Computed values

According to Meep, on r2SCAN with the gap of HSE06, Ag2Ta4O11 (R-3c) has a wire-grid polarizer extinction ratio at 365 nm of 0.2 dB and a transmission of the wire grid at 365 nm of 96 %. According to Meep, on r2SCAN with the gap of HSE06, rhombohedral tin sesquioxide (Sn2O3) (R-3, No. 148) has a wire-grid polarizer extinction ratio at 365 nm of 0.4 dB and a transmission of the wire grid at 365 nm of 96 %. At the Meep, on r2SCAN level, tetragonal Ti5Bi4 (I4/m, No. 87) shows a wire-grid polarizer extinction ratio at 365 nm of 28.0 dB and a transmission of the wire grid at 365 nm of 65 %. At the Meep, on r2SCAN+U with the gap of HSE06 level, monoclinic NdVO3 (P21/m, No. 11) shows a wire-grid polarizer extinction ratio at 365 nm of 5.5 dB and a transmission of the wire grid at 365 nm of 77 %. According to Meep, on r2SCAN, Zr5CuIn3 (P-62m) has a wire-grid polarizer extinction ratio at 365 nm of 26.6 dB and a transmission of the wire grid at 365 nm of 65 %. According to Meep, on r2SCAN, YTiPd (P4/nmm) has a wire-grid polarizer extinction ratio at 365 nm of 22.2 dB and a transmission of the wire grid at 365 nm of 65 %. According to Meep, on r2SCAN, Er3TlN (Pm-3m) has a wire-grid polarizer extinction ratio at 365 nm of 23.9 dB and a transmission of the wire grid at 365 nm of 65 %. At the Meep, on r2SCAN level, orthorhombic Ca2Ni4In3 (Cmce, No. 64) shows a wire-grid polarizer extinction ratio at 365 nm of 21.8 dB and a transmission of the wire grid at 365 nm of 64 %. At the Meep, on r2SCAN level, monoclinic LiTi3O6 (Cm, No. 8) shows a wire-grid polarizer extinction ratio at 365 nm of 1.8 dB and a transmission of the wire grid at 365 nm of 94 %. At the Meep, on r2SCAN level, tetragonal ScCu4Si2 (P42/mnm, No. 136) shows a wire-grid polarizer extinction ratio at 365 nm of 27.3 dB and a transmission of the wire grid at 365 nm of 65 %. At the Meep, on r2SCAN level, hexagonal Hf3Sn (P63/mmc, No. 194) shows a wire-grid polarizer extinction ratio at 365 nm of 28.9 dB and a transmission of the wire grid at 365 nm of 65 %. At the Meep, on r2SCAN level, monoclinic NiIr3O6 (P2/m, No. 10) shows a wire-grid polarizer extinction ratio at 365 nm of 12.4 dB and a transmission of the wire grid at 365 nm of 75 %. According to Meep, on r2SCAN+U with the gap of HSE06, Y2W2O7 (C2/m) has a wire-grid polarizer extinction ratio at 365 nm of 1.1 dB and a transmission of the wire grid at 365 nm of 94 %. According to Meep, on r2SCAN+rVV10, TiSe2 (P-6m2) has a wire-grid polarizer extinction ratio at 365 nm of 35.8 dB and a transmission of the wire grid at 365 nm of 60 %. At the Meep, on r2SCAN level, Pd4Au3 (Immm) shows a wire-grid polarizer extinction ratio at 365 nm of 23.1 dB and a transmission of the wire grid at 365 nm of 66 %. According to Meep, on r2SCAN, antiperovskite Ti3InC has a wire-grid polarizer extinction ratio at 365 nm of 25.9 dB and a transmission of the wire grid at 365 nm of 65 %.